MgScZr, (100) film, about 8 Å thick
functional: LDA
work function Φ: 2.73 eV